The (110) surface plane of skutterudite RhAs3 was studied in r²SCAN+rVV10, where its E_surf equals 1.48 J/m².

Within DFT-r2SCAN, Co2BiCsO6 [#148] is found to have a magnetic moment of 0.00 μB per atom.

Pt3LaB [#221] was studied in r²SCAN+rVV10, where its ΔH_f equals -0.71 eV atom⁻¹.

Within DFT-HSE06, InBa2SbO6 [#225] is found to have a theoretical energy gap of 2.74 eV.

GaRhSr [#129] was studied in r²SCAN+rVV10, where its ΔH_f equals -0.68 eV atom⁻¹.

U2SiAs [#63] was studied in DFT-r2SCAN, where its volumetric mass density equals 10.01 g cm⁻³, its E_coh equals 5.34 eV atom⁻¹ and its D(E_F) equals 0.78 per eV per atom.

Within DFT-PBE, BeCr [#221] (without spin polarization) is found to have a volume per atom of 9.8 Å³/atom.

Within DFT-PBE, the (103) surface plane of ThCr2Si2-type Ni2KSe2 [#139] (without spin polarization) is found to have an E_surf of 0.23 J/m².

Within VASP (LDA), Ge with an initial Ga concentration of 3.2×10²⁰ cm⁻³ to a depth of 30 nm and a bulk P concentration of 1×10¹⁷ cm⁻³ after 0.2 s of diffusion at 750 °C is found to have an electrically active surface concentration of 30.1 10¹⁹ cm⁻³.

Within DFT-r2SCAN, GdBC [#187] is found to have a volume per atom of 10.9 Å³/atom.

AuCu (B2) under conditions of copper richness 0 was studied in DFT-PBE, where its spread of the work function Φ equals 76 meV and its average surface stress σ_s equals -0.224 N/m.

Within DFT-r2SCAN, SrCa2SnO [P4/mmm] is found to have a volume per atom of 24.1 Å³/atom.

The (10-10) surface plane of Ga4Nb2Zr3 [#193] was studied in DFT-r2SCAN, where its E_surf equals 1.79 J/m².

TiMgN2 [#166] was studied in TASK, where its theoretical direct–fundamental bandgap difference (TASK) equals 1.04 eV.

GeH(NMe2)3, 120 °C was studied in B3LYP-D3(BJ), where its reaction energy on the oxide surface equals -0.52 eV.

Al2MgTe4 [#156] (pH: 7) was studied in a Pourbaix diagram, where its thermodynamic driving force for aqueous decomposition at pH 7 and a potential of 1.23 V equals 4.63 eV atom⁻¹, its fraction of non-O, non-H atoms dissolved or released as gas at pH 7 and 1.23 V equals 71 % and its V(O-containing solid products)/V(parent) at pH 7, E = 1.23 V equals 0.4.

Within DFT-r2SCAN, Mo5P4S [Amm2] is found to have a ΔH_f of -0.65 eV atom⁻¹.

Sr2ZnGe2OS6 [P-421m] was studied in DFT-r2SCAN, where its volumetric mass density equals 3.57 g cm⁻³, its energy relative to competing phases equals -40 meV atom⁻¹ and its E_coh equals 4.23 eV atom⁻¹. Experiment gives it a density of 3.588 g/cm³ (tetragonal, X-ray density).

Within VASP (PBEsol with hybrid band edges), a crystal of CuI grown at anion share 0.7 and a temperature of 350 °C, with oxygen doping of 10^16 per cm³ is found to have a log₁₀ of the valence-band hole concentration in cm⁻³ of 19.07, an acceptor binding energy of 0.391 eV, a log₁₀ of the concentration of compensating charges in cm⁻³ of 18.17, a log10 of the solid solubility limit in atoms/cm³ of 19.52 and a dopant supersaturation of -0.557 eV.

900 °C-grown Ge with 10^20.33/cm³ B doping was studied in VASP (PBEsol), where its log₁₀ of the valence-band hole concentration in cm⁻³ equals 20.33, its acceptor binding energy equals 0.00685 eV and its dopant supersaturation equals 0.290 eV.

Within DFT-PBEsol, HfGeAs [#129] is found to have a volume per atom of 18.0 Å³/atom.

PdSi39 [I-4] was studied in DFT-r2SCAN, where its volume per atom equals 20.1 Å³/atom.

Within r²SCAN, against HSE06's band edges, a hydrogen interstitial in HfLa2Se5 [#62] is found to have a depth of the donor charge transition level from the CBM of 0.66 eV, an acceptor charge transition level referenced to the VBM of 0.76 eV and a min(E_T − E_V, E_C − E_T) for the deepest defect level of 0.66 eV.

Within VASP (PBE, rigid bands), Br|Si2|Cl with 12×10¹² electrons per cm² is found to have an electric-field-induced change in E_g of 3 meV and a t_CET of 1.43 nm.